First-principles data

rhombohedral Ag8In3Sn (R3m, No. 160), +1% uniaxial deformation along [0001] by DFT (r2SCAN) -> lattice constant a 5.537 Å, lattice constant c 27.38 Å, density 9.088 g/cm³, mean distance to the nearest neighbour 2.921 Å, shortest distance from In to its first shell of neighbours 3.223 Å, longest distance from In to its first shell of neighbours 3.434 Å
cubic CuSi2 (Fm-3m, No. 225) by PET-OMat-S (machine-learned potential) -> elastic constant C11 126.6 GPa, elastic constant C12 110.1 GPa, elastic constant C44 -28.24 GPa
trigonal RaSb2O6 (P-31m, No. 162), +3% biaxial (0001) strain at constant perpendicular cell length by hybrid DFT (HSE06) -> theoretical band gap 3.95 eV
rhombohedral ScZn2SbO6 (R3, No. 146) by DFT (PBEsol) -> lattice constant a 5.236 Å, lattice constant c 14.04 Å, density 5.880 g/cm³, mean distance to the nearest neighbour 1.997 Å